First-principles data

compound & space group & theory & theoretical band gap [eV] \\
\hline
HfSc$_{2}$N$_{3}$ & Immm, no. 71 & HSE12s & 0.00 \\